{"formula": "gaseous Si(iPr)Cl2⁻", "case": "singlet, anion of: dichloro(isopropyl)silicon", "xc": "ωB97X-D3(BJ)", "zero-point energy EZP [eV]": 2.622}
{"formula": "neutral P atom interacting with a neutral Cd atom in vacuum", "case": "state: lowest found, energy reference: free atoms", "xc": "scalar-relativistic CCSD(T)", "remark": "not checked against measurements", "V(r = 0.25 Å) [eV]": 7756.9, "V(r = 0.3 Å) [eV]": 5159.9, "V(r = 0.35 Å) [eV]": 3587.6, "V(r = 0.4 Å) [eV]": 2517.3, "V(r = 0.45 Å) [eV]": 1807.3, "V(r = 0.5 Å) [eV]": 1332.6}
{"formula": "amorphous Ga2O3", "case": "Ga atom (neighbours O at 1.86, 1.89, 1.89, 1.94 and 2.03 Å; nearest metal Ga at 2.66 Å; 3.52 Å from the defect) at an O vacancy (charge +1; the missing O was bonded to 2 Ga; nearest metals Ga at 1.7 Å, Ga at 1.9 Å, Ga at 3.0 Å, Ga at 3.5 Å and Ga at 3.6 Å)", "xc": "LAK on r²SCAN geometries", "remark": "not checked against measurements; a learned potential made the glass; the isotropic part lacks core polarization; this form is never the stable one in HSE06", "isotropic ⁶⁹Ga hyperfine interaction A_iso [MHz]": -13.0, "principal ⁶⁹Ga hyperfine coupling constant of smallest magnitude [MHz]": -12.5, "principal ⁶⁹Ga HFCC (middle in magnitude) [MHz]": -12.8, "⁶⁹Ga hyperfine principal value (largest in magnitude) [MHz]": -13.6}
{"formula": "isolated Mo adatom on Co(0001) with 25% Zn in the top layer", "xc": "RPBE", "remark": "the added element's arrangement is assumed", "nearest-neighbour distance to Co at the preferred adsorption site [Å]": 2.24, "height h at the preferred adsorption site, above the top atom of the clean surface [Å]": 1.27, "QTAIM (Bader) charge at the minimum-energy site [e]": 0.32, "abs(μ_spin) on the adatom (Hirshfeld, lowest site) [μ_B]": 0.72}
{"formula": "neutral Sc atom interacting with a neutral Bi atom in vacuum", "case": "vs. Ecm, classical scattering on the repulsive part of V(r), lowest state found", "xc": "scalar-relativistic CCSD(T)", "remark": "not checked against measurements", "momentum transfer cross-section σmt at a collision energy of 100 eV [Å²]": 5.18, "momentum transfer cross-section σmt at a collision energy of 300 eV [Å²]": 3.12, "momentum transfer cross-section σmt at a collision energy of 1000 eV [Å²]": 1.65, "momentum transfer cross-section σmt at a collision energy of 3000 eV [Å²]": 0.864}
{"formula": "intermediate in the aqueous cleavage of the Si-O bond of Si(OH)2-O in the ring Si(OH)2O(SiH2O)2 (a cluster model of strained SiO2) by F⁻", "case": "3 further explicit waters, etchant at 1 mol/L, associative path; at this point: adduct", "xc": "ωB97M-V/SMD//B3LYP-D4", "Wiberg bond index (WBI) for the Si-O bond to the departing group": 0.65, "IAO-derived charge of the silicon center [e]": 1.89, "intrinsic atomic orbital (IAO) charge of the departing oxygen [e]": -1.02, "Wiberg bond order (WBO) of the new silicon–fluorine bond": 0.44}
{"formula": "reaction RuCp2(g) + [AlH(CH3)2]3(g) → RuAl(s) + 2 Al(CH3)3(g) + 2 CpH(g) + 1/2 H2(g)", "xc": "CCSD(T) with measured sublimation enthalpies and rev-vdW-DF2's formation energy of the solid", "reaction enthalpy at 298 K [eV]": 0.46}
{"formula": "AlI2 on the Al-terminated (001) surface of θ-phase CuAl2", "xc": "rev-vdW-DF2", "remark": "this method missed its lab check", "formation energy w.r.t. Al(s) + HI(g) + H2(g) [eV]": -3.30}
{"formula": "Si(100)-(2×1), with one H on each dimer atom", "case": "F atom (in CHF2; bonded to C; one of 2 alike) of reacted CF2 (turned into CHF2 (with H from the slab, on Si)), coverage 0.85 per nm²", "xc": "HSE06 ΔSCF on r²SCAN+rVV10 geometries", "remark": "not checked against measurements; other products may be lower", "F 1s binding energy shift relative to F bonded to C in gas-phase CF2 [eV]": -4.23}
{"formula": "w-AlN:Lu with Lu at 33.3% of cation sites", "case": "(0001) thin film under -3% biaxial strain, one quasirandom Al32Lu16N48 supercell", "xc": "PBEsol", "remark": "the same calculation in r2SCAN+rVV10 missed its lab check", "kt^2 [%]": 6.2}
{"formula": "zinc-blende Si0.5Ge0.5", "case": "diffusion of interstitial P, an ordered alloy, path: the lowest for long-range travel, charge +1", "xc": "HSE06", "remark": "not checked against measurements", "diffusion energy barrier [eV]": 0.48}
{"formula": "isolated ZnO(11-20) slab of 10 cation planes built from the P6_3mc wurtzite phase", "case": "clean film held at +2% biaxial lattice strain", "xc": "r²SCAN+rVV10", "remark": "not checked against measurements", "in-plane stress along the 5.30 Å cell edge in the bulk crystal at the same strain (tensile positive) [GPa]": 4.19, "in-plane stress σ orthogonal to the 5.30 Å cell vector (bulk reference at the same strain, + tensile, − compressive) [GPa]": 3.72, "magnitude of the in-plane shear component of the bulk stress tensor at the same strain (x along the 5.30 Å cell vector) [GPa]": 0.00, "surface stress fxx (x along the 5.30 Å cell edge, tensile > 0) [N/m]": -1.07, "surface stress τ transverse to the 5.30 Å unit-cell edge (τ > 0 tensile) [N/m]": -0.69, "shear surface stress along the 5.30 Å cell edge (absolute value) [N/m]": 0.01}
{"formula": "hcp-Ru STGB (11-23)[1-100] with O solute", "case": "most favorable interstitial site, 1 solute per 0.83 nm² of boundary", "xc": "r2SCAN", "remark": "this method missed its lab check", "ΔE_seg from a bulk Ru interstitial site (negative = attractive) [eV]": -1.72}
{"formula": "Ta(NH3)F(ads) → Ta(NH3)(ads) + F(ads) on ε-TaN(10-11) (N termination)", "xc": "RPBE//rev-vdW-DF2", "Ea from the adsorbed reactant [eV]": 1.08}
{"formula": "excess Rh atom in non-crystalline W4N", "case": "initial guess: largest voids, structure relaxed, mean across sites", "xc": "r2SCAN", "remark": "a learned potential made the glass", "net Bader charge on Rh in the relaxed resting position [e]": -0.78, "volume of the Bader basin of Rh at its resting site [Å3]": 16.0, "Rh magmom, relaxed site [μ_B]": 0.0, "nearest-neighbour distance from Rh at its equilibrium position [Å]": 2.26}
{"formula": "clean m-HfO2(-111)", "case": "surface Hf atom (bonded to 6 O, and to O of the adsorbate; 1.2 Å below the adsorbate-free surface's top heavy atom) beside reacted H2O (split into OH (on Hf) and H (on O)), adsorbate coverage of 0.76 per nm²", "xc": "r²SCAN ΔSCF on r²SCAN+rVV10 geometries", "remark": "its lab check passed, but had no case like this; its calibration, in a metal, may not carry over; other products may be lower; less sure for a transition metal in a compound", "BE(Hf 4f7/2) relative to E_vac of the surface prior to adsorption (single-line experimental calibration) [eV]": 21.40}
{"formula": "one O atom filling a single Mo vacancy 4.1 Å beneath the Si-terminated (110) facet of Mo3Si", "case": "relaxed O position: off-site", "xc": "BEEF-vdW on rescaled rev-vdW-DF2 geometries", "remark": "the same calculation in rev-vdW-DF2 missed its lab check on pure metals", "formation energy of substitutional O on the Mo site relative to H2O(g) − H2(g) and Mo(s) [eV]": 3.00}
{"formula": "zinc-blende aluminium phosphide", "sg": "F-43m, cubic", "case": "substitutional Mg on the Al site, [defect] = 1×10²⁰ cm⁻³, q = -1, ignoring scattering from mobile carriers", "xc": "HSE06 (partly with r²SCAN force constants) + T-matrix and Boltzmann transport", "remark": "the same calculation in r2SCAN missed its lab check on dopants that give free carriers; the defect's scattering is probably a little low", "average defect scattering rate of 1 THz phonons from the force-constant difference alone [ns⁻¹]": 0.049, "average defect scattering rate of 1.5 THz phonons from the force-constant difference alone [ns⁻¹]": 0.27, "average defect scattering rate of 2 THz phonons from the force-constant difference alone [ns⁻¹]": 1.1, "average defect scattering rate of 3 THz phonons from the force-constant difference alone [ns⁻¹]": 26, "average defect scattering rate of 4 THz phonons from the force-constant difference alone [ns⁻¹]": 81, "average defect scattering rate of 6 THz phonons from the force-constant difference alone [ns⁻¹]": 44}
{"formula": "Ga2 La1", "sg": "P6/mmm, hexagonal", "xc": "r²SCAN + Boltzmann transport with electron-phonon scattering", "remark": "this method missed its lab check; the lattice has imaginary phonons at 295 K in one or more functionals; the phonons aren't converged", "a-axis phonon-limited resistivity at 295 K [micro-ohm cm]": 41.6, "ρc(295 K), phonon-limited [micro-ohm cm]": 88.0, "phonon-limited electrical resistivity at 295 K from the direction-averaged conductivity [micro-ohm cm]": 50.4, "phonon-limited electron mean free path at 295 K, calculated as ρλ divided by the phonon-limited resistivity [nm]": 3.60}
{"formula": "an adatom of K on free-standing monolayer 2H-MoSe2", "xc": "r²SCAN+rVV10", "remark": "depends on the cell's size; a carrier spreads over the cell; such values missed their lab check", "transition level ε(+/0) measured from the VBM [eV]": 1.23, "transition level ε(+/0) measured down from the CBM [eV]": 0.34, "Fermi-level position of the +1/0 charge-state transition, with the vacuum level as zero [eV]": -4.35}
{"formula": "(10-10) face of AlN whose topmost Al atoms each carry one NH2 and whose topmost N atoms each carry one H", "case": "band of the symmetric N-H stretch of weakly hydrogen-bonded NH2 bonded to Al and Hf (one mode per cell) at the reacting site after the step N-H* + Hf(NMe2)4 → N-Hf(NMe2)3* + HNMe2, computational cell 0.9 nm² in area", "xc": "rev-vdW-DF2", "remark": "the product may have lower forms", "average bond length for the stretching mode [Å]": 1.033}
{"formula": "oxygen vacancy defect in an amorphous Al2O3 capacitor with top and bottom Mo(110) electrodes", "case": "7.3 angstrom from the electrode's outer atomic plane at interface no. 2, inside non-crystalline Al2O3, bonding partners 3 Al, 8.9×10¹³ per square centimetre", "xc": "LAK", "remark": "one site in one model; not checked against measurements", "formation energy at the metal gate Fermi level, chemical potential from O2 molecules [eV]": 6.00, "E_scav(O), this site → interstitial in the electrode interior (negative = exothermic) [eV]": 5.33, "energy to move O from this site to the nearer interface (negative if favorable) [eV]": 2.18}
{"formula": "wurtzite Al0.67Sc0.33N with Mg on 4.17% of the cation sites and Si on 4.17% of the cation sites", "case": "stress-free, one quasi-random Al28Sc16Si2Mg2N48 cell", "xc": "r²SCAN+rVV10", "mean Born effective charge of Al, ⊥ c [e]": 2.65, "average Born effective charge of Al, ∥ c [e]": 2.77, "mean Born effective charge of Sc, ⊥ c [e]": 2.97, "average Born effective charge of Sc, ∥ c [e]": 3.22, "mean Born effective charge of Si, ⊥ c [e]": 3.19, "average Born effective charge of Si, ∥ c [e]": 3.47}
{"formula": "(101) face of alpha-cristobalite SiO2 carrying 4.9 hydroxyls per square nanometre as single silanols", "case": "Al atom (in C2H6AlO; bonded to O and C, and to 2 O of the surface) of the adsorbed product of the step O-AlEt2* + H2O → O-AlEt(OH)* + C2H6 (earlier: AlEt3 monomer binds at O-H and loses Et as C2H6), adsorbate coverage of 0.61 per nm²", "xc": "HSE06 ΔSCF on r²SCAN+rVV10 geometries", "remark": "not checked against measurements; the product may have lower forms", "binding-energy shift of the Al 2p3/2 photoelectron peak relative to the Al site with 3 Al–C bonds in the gas-phase AlEt3 precursor [eV]": 0.63}